HISS gives a near-interface interstitial O atom in the Al2O3-on-GaN(0001) stack (3.8 Å into the amorphous Al2O3 from interface 1, the Ga face, (0001), of GaN against Al2O3, bonded to 2 Al + 1 O at charge 0, bonded to 3 Al at charge -2) (remark: one site in one model; the same calculation in HSE06 missed its lab check) an E(0/-2) − EV, with EV of GaN of 1.42 eV.
r2SCAN meta-GGA predicts that V_Ga near the Al2SiO5/GaN(0001) interface (1.5 Å into the GaN from interface 2, the N face, (000-1), of GaN against Al2SiO5, at a site bonded to 4 N) (remark: one site in one model; the defect moves or rebonds away from this site; the same calculation in HSE06 missed its lab check) has an E(+2/+1) − EV, with EV of GaN of 1.20 eV and an E(+1/-1) − EV, with EV of GaN of 1.17 eV.
HSE06 hybrid DFT predicts that a V_O–H pair near the SiO2/GaN heterointerface on the polar faces (2.5 Å into the amorphous SiO2 from interface 1, the Ga face, (0001), of GaN against SiO2) (remark: one site in one model; a metastable level; the passivant doesn't stay bonded at the defect; this method missed its lab check) has an E(+2/+1) − EV, with EV of GaN of 0.31 eV, an E(+1/0) − EV, with EV of GaN of 3.19 eV and an E(0/-1) − EV, with EV of GaN of 2.05 eV.
HSE06 hybrid DFT predicts that an N dangling bond (backed by three Ga) near the interface of Si3N4 on GaN(1-100) (0.8 Å into the GaN from interface 1) (remark: one site in one model; the carrier is trapped on other atoms nearby; this method failed its lab check on Si and SiC) has an E(+1/0) − EV, with EV of GaN of 0.97 eV and an E(0/-1) − EV, with EV of GaN of 1.60 eV.